DFT results

RuPd2Co3Si3 in Amm2 by revTPSS => electronic DOS in a window of about ±0.2 eV centered on the Fermi energy 0.587 states/eV per atom, spin polarisation in the vicinity of the Fermi level -28.26 %, largest single-site spin moment (m_max) 1.167 Bohr magnetons